Task: estimate the r2SCAN meta-GGA result for YScSi3Ge3 (C2/m).
Answer: average distance from Y to its 10 nearest neighbors 2.951 Å and average distance from Sc to its 10 nearest neighbors 2.936 Å